First-principles data

1. CsScS2 (P63/mmc), (11-20) surface, 9.6 Å film: HSE06 hybrid DFT surface energy σ 0.40 J m-2
2. LaPt₄Ag (F4̄3m): DFT (PBEsol) mean density of states in a window of roughly ±0.4 eV centred on E_F 0.572 states/eV per atom
3. ScS (P63/mmc): rev-vdW-DF2 mean density of states in a window of roughly ±0.2 eV centred on E_F 0.586 states/eV per atom, avg. Fermi velocity v_F 4.038 10⁵ m/s
4. Cd₂HgS₃ (Cm), V_Hg⁰ (site 2 of 2), 36-atom simulation cell, with respect to the elemental phases: MACE-MPA-0 (machine-learned potential) formation energy 1.67 eV
5. ordered Ta₀.₇₅Nb₀.₂₅NO (Cm): DFT (PBEsol) (remark: doubtful) electron effective mass 0.90 m_0
6. InBN₂(110) surface (I4̄2d), thickness t = 6.3 Å: HSE06 hybrid DFT theoretical E_g (direct) 2.166 eV
7. IrWO₅ (Pm), P_O (next to 1 Ir and 1 W), substituted fraction x = 1/20: optB88-vdW mean density of states in a window of roughly ±0.4 eV centred on E_F 0.294 states/eV per atom
8. Ti₃Ru (Cmcm), Ni_Ru, substituted fraction x = 1/8: BEEF-vdW ΔE_sub 0.80 eV
9. Cu3Au-type Pt₃In(311) surface, thickness t = 7.2 Å: HISS mean density of states in a window of roughly ±0.2 eV centred on E_F 0.436 states/eV per atom
10. ruthenium trioxide(112̄0) surface (P6₃22), thickness t = 11.8 Å: DFT (PBEsol) mean density of states in a window of roughly ±0.2 eV centred on E_F 0.473 states/eV per atom
11. FeIr₂Pd(112̄0) surface (R3m), thickness t = 4.0 Å: HSE06 hybrid DFT (remark: doubtful: it includes the strain energy of another functional's geometry) surface energy σ 2.12 J m-2
12. Ti₂Nb₃CN₄ (P6̄m2), V_Nb⁰ (site 2 of 2), 40-atom supercell: DFT (PBEsol) mean density of states in a window of roughly ±0.4 eV centred on E_F 0.458 states/eV per atom
13. SrCd₂Ge₂ (I4/mmm): HISS theoretical E_g 0.00 eV
14. PuRh₃ (Pm3̄m), Pu_Rh⁰, 32-atom supercell: vdW-DF2 mean density of states in a window of roughly ±0.4 eV centred on E_F 1.771 states/eV per atom, spin polarization near E_F 59.50 %, net spin magnetic moment per cell 33.44 μ_B, maximum spin magnetic moment on a single atom 4.621 μ_B
15. Ba2SrCl6 (Immm): PET-OMat-S (machine-learned potential) (remark: without LO-TO splitting) highest phonon wavenumber at q = 0 (without LO–TO splitting) 181 cm-1
16. monoclinic GeO2 (P21/c), (001) surface, 7.0 Å film: r²SCAN+rVV10 (remark: doubtful: it includes the strain energy of another functional's geometry) surface energy σ 1.76 J m-2